Computed values

[RPBE at r2SCAN's lattice] wurtzite AlN, B_Al–Mg_Al complex, defect charge 0, Cs point symmetry: bond length B-N (the shortest at the defect) = 1.475 Å